Calculated properties

| compound | symmetry | expt. | functional | remark | formation energy per atom [eV/atom] |
|---|---|---|---|---|---|
| Mg<sub>3</sub>Cu<sub>5</sub>O<sub>8</sub> | Pm | - | PBEsol | - | -1.31 |
| MgZnIn4N4F4 | F-43m | - | SevenNet-0 (machine-learned potential) | - | -0.80 |
| ScGa2AlO6 | Cm | - | MACE-MPA-0 (machine-learned potential) | - | -2.64 |
| Sc<sub>3</sub>CoGeSi | Pnma | - | PBE | - | -0.71 |
| HgZn<sub>3</sub>S<sub>4</sub> | Cm | - | PBEsol | - | -0.65 |
| PbMoO<sub>5</sub> | Amm2 | - | PBEsol | - | -1.36 |
| Gd3Ni2Ga5Ge4 | Immm | - | PBE+U | - | -0.49 |
| MgCu2-type CaAl<sub>2</sub> | - | formation enthalpy = -100 kJ/mol, or -0.346 eV/atom | AM05 | doubtful: it includes the strain energy of another functional's geometry | -0.31 |
| Ga<sub>4</sub>PAs<sub>2</sub>Sb | Cm | - | PBE | - | -0.30 |
| NiFe2 | Fm-3m | - | RPBE | - | 0.47 |
| TaNbN2 | P-6m2 | - | WC | doubtful: it includes the strain energy of another functional's geometry | -1.10 |
| CaZnF<sub>4</sub> | P4/mmm | - | LDA | - | -3.25 |